| formula | space group | functional | remark | magnetic moment [μB per atom] |
|---|---|---|---|---|
| tetragonal CrB | I41/amd | r²SCAN | the magnetic order is undecided | 0.0 |
| Mg<sub>3</sub>Ti<sub>13</sub>C<sub>8</sub> (magnesium titanium carbide) | Pm-3m | r²SCAN | - | 0.0 |
| Ti<sub>3</sub>SiO | Cmcm | r²SCAN | - | 0.0 |
| aluminium arsenate | P-1 | r²SCAN | - | 0.0 |
| Nd-Co-Al compound Nd<sub>2</sub>Co<sub>2</sub>Al | P4/mbm | r²SCAN | 4f moments left out | 0.0 |
| MgCdZnF6 | P42nm | r²SCAN | - | 0.0 |
| Y2MgNiO6 | R-3 | r2SCAN+U | - | 0.0 |
| Ni<sub>2</sub>Cu<sub>5</sub>Sn<sub>4</sub>Sb<sub>4</sub> (nickel copper tin antimonide) | P-3m1 | r²SCAN | - | 0.0 |
| Na<sub>22</sub>Sb<sub>7</sub>S<sub>31</sub> | P1 | r²SCAN | the magnetic order is undecided | 0.0 |
| W<sub>2</sub>AlGeB<sub>2</sub> | Amm2 | GGA-PBEsol | - | 0.0 |
| Ti-Mo-Co-Al compound Ti<sub>4</sub>Mo<sub>2</sub>CoAl | R-3m | r²SCAN | the magnetic order is undecided | 0.0 |
| TiP | P63/mmc | r²SCAN | - | 0.0 |
| Gd<sub>16</sub>VSi<sub>7</sub>O<sub>40</sub> | P1 | r²SCAN | the magnetic order is undecided | 0.0 |
| sodium arsenide | P6<sub>3</sub>cm | HSE06 | - | 0.0 |
| KCu<sub>3</sub>Zr<sub>2</sub>O<sub>6</sub> (potassium copper zirconium oxide) | C2/m | HSEsol | - | 0.0 |
| La2AgSbO6 | P21/c | r²SCAN | - | 0.0 |
| W-Ga compound W<sub>3</sub>Ga | P4/nmm | r²SCAN | - | 0.0 |
| orthorhombic lanthanum indate | Pnma | HSE06 | - | 0.0 |
| Sc-Ni-Sn compound ScNi<sub>4</sub>Sn | F-43m | GGA-PBEsol | - | 0.0 |
| Sr<sub>2</sub>MgP<sub>2</sub> (strontium magnesium phosphide) | Cmc2<sub>1</sub> | LAK | - | 0.0 |
| AgZn<sub>23</sub>O<sub>24</sub> (silver zinc oxide) | C2/m | r2SCANh | the magnetic order is undecided | 0.0 |
| CeHf<sub>3</sub>O<sub>8</sub> (cerium hafnium oxide) | P-1 | r²SCAN | - | 0.0 |
| SrNb<sub>2</sub>Se<sub>4</sub> (strontium niobium selenide) | P2<sub>1</sub>/m | r2SCAN+rVV10 | - | 0.0 |
| Sc<sub>4</sub>Zr<sub>2</sub>Nb<sub>4</sub>GeC<sub>8</sub> | P2/m | revTPSS | - | 0.0 |